| compound | space group | functional | bulk modulus K [GPa] |
|---|---|---|---|
| LaNi4Rh | Cmmm | r2SCAN | 153 |